Calculations on the reaction Ru(tmm)(CO)3* → Ru(CH2C(CH)CH2)(CO)3* + H* on Ru(0001) precovered with 10.1 H per nm² (1.59 nm² cell, tmm: trimethylenemethane) with rev-vdW-DF2 (remark: this method missed its lab check on clean surfaces' barriers; an adsorbed state may be short-lived; the search may have missed a lower arrangement of the layer) yield a reaction barrier measured from the adsorbed reactant of 0.21 eV.